{"compound": "Rb2CaSiO4", "space_group": "Pca2_1, no. 29", "system": "(012) slab, another cut", "method": "r2SCAN meta-GGA", "remark": "perhaps lowered by a distortion", "surface energy [J/m²]": 0.58}